Simulation summary

initially bare Si0.5Ge0.5(100), with buckled dimers (p(2×2)), after adsorbing 9.8 F per nm², removal of one surface atom as SiF3(g), in-plane supercell area: 1.23 nm2 / r²SCAN+rVV10 (remark: not checked against measurements; a rebuilt layer, which a real surface needn't reach; an upper bound; one random arrangement of the alloy) / energy cost of removal at the easiest site found, with any ligands abstracted from the surface: 2.89 eV
monoclinic HfO2 [P21/c], F on O's site next to F on O's site, charge -1, spin 1/2, on the O site with 3 Hf at a mean 2.08 Å and the O site with 3 Hf at a mean 2.08 Å, about C1 symmetry, nucleus: Hf with 5 O at 2.05 to 2.60 Å and 1 F at 2.23 Å, with the most spin / r²SCAN on HSE06 geometries / net spin within the atom's Voronoi cell: 0.330 electrons
a-In–Ga–Zn–O with cation ratio In:Ga:Zn = 3:1:1, In atom (neighbours O at 2.11, 2.13, 2.15 and 2.21 Å; nearest metal Zn at 2.98 Å; 2.12 Å from the defect) at an O vacancy (charge +1; the missing O was bonded to 3 In; nearest metals In at 1.9 Å, In at 2.1 Å, In at 2.7 Å, Zn at 3.2 Å and In at 3.6 Å) / LAK on r²SCAN geometries (remark: not checked against measurements; a learned potential made the glass; the isotropic part lacks core polarization; this form is never the stable one in HSE06) / a_iso(¹¹⁵In): 1522 MHz / principal hyperfine parameter A_ii of ¹¹⁵In (smallest in magnitude): 1443 MHz / second-strongest principal hyperfine coupling to the indium-115 nucleus: 1444 MHz / principal ¹¹⁵In hyperfine coupling constant of greatest magnitude: 1678 MHz
isolated neutral Mg–Bi atom pair, spin treatment: unrestricted, state: lowest found / scalar-relativistic r²SCAN / ⟨S²⟩ at 0.6 Å: 0.76 / ⟨S²⟩ at 0.7 Å: 0.76 / ⟨S²⟩ at 0.8 Å: 0.76 / ⟨S²⟩ at 0.9 Å: 0.76 / ⟨S²⟩ at 1 Å: 0.76 / ⟨S²⟩ at 1.1 Å: 0.76
gas-phase reaction Zr(MeCp)2Me(OMe) + H2O → Zr(MeCp)2Me(OH) + MeOH / ωB97M(2)//PBE0-D3(BJ) (remark: not checked against measurements) / molar enthalpy of reaction, Δ_rH_m, at 298 K: 12.5 kJ mol⁻¹
amorphous InGaZnO4, In atom (neighbours O at 2.06, 2.07, 2.12, 2.17, 2.34 and 2.55 Å; nearest metal Ga at 2.89 Å; 3.3 Å from the defect) at interstitial H (charge 0; as H on metal; nearest metals Zn at 1.8 Å, Zn at 2.3 Å, In at 3.2 Å, Ga at 3.2 Å and In at 3.3 Å) / HSE06 on r²SCAN geometries (remark: a learned potential made the glass; the structure isn't a minimum in HSE06; this form is never the stable one in HSE06) / l = 0 component of the spin population in the atom's PAW augmentation sphere: -0.001 electrons / atomic p spin population (PAW sphere): -0.001 electrons / on-site d spin population (PAW sphere): 0.000 electrons
SeHCl → SeCl + H (gas phase) / CCSD(T)//ωB97X-D3(BJ) (remark: not checked against measurements) / energy required to break the bond at T = 0 K: 3.01 eV
reaction Co(acac)3* → Co(acac)2* + acac* on Al/Co-terminated CoAl(110), acac: acetylacetonate / rev-vdW-DF2 (remark: this method missed its lab check; DFT didn't follow the whole path) / transition-state energy relative to the adsorbed reactant: 0.36 eV / E_TS − E(gas-phase reactant): -1.89 eV
dissociative electron attachment to gas-phase Sb(NH2) giving NH2⁻ and Sb / r²SCAN-D4//ωB97X-D3(BJ) (remark: not checked against measurements; a ground state's spin is unsure) / 0 K thermochemical threshold energy: 1.77 eV
C (carbon) [Fd-3m], substitutional F, q = +2, 1 unpaired spin, defect density 1e20 cm⁻³, without phonon-carrier scattering / r²SCAN + T-matrix and Boltzmann transport (remark: this method missed its lab check on dopants that give free carriers; leaves out scattering by the defect's spin or reorientation) / κ_L reduction at 300 K: 73 % / 300 K thermal resistivity rise due to defects: 1.1 m K/kW
gaseous Se(CF3)2, name: bis(trifluoromethyl)selenium / ωB97M-V//ωB97X-D3(BJ) / Se 4p contribution to the orbital from which the electron is removed in vertical ionisation: 91 % / F 2p contribution to the orbital from which the electron is removed in vertical ionisation: 6 % / root-mean-square radius of the orbital emptied on vertical ionisation: 1.4 Å
beta-carborundum, Zr on the Si site, defect conc. 1E20/cm³, charge 0 / PBEsol (partly with r²SCAN force constants) + T-matrix and Boltzmann transport (remark: the same calculation in r2SCAN missed its lab check; may not be converged in the phonon mesh; from a small supercell, whose images affect the defect strongly) / κ_L reduction at 300 K: 60 % / 300 K thermal resistivity rise due to defects: 3.1 m K/kW